Calculated properties

sinoite (disilicon dinitride oxide), (N_O + C_N) complex, charge state +2, C1 symmetry
functional: PBEsol at r²SCAN's lattice
C–N bond length at the defect: 1.336 angstrom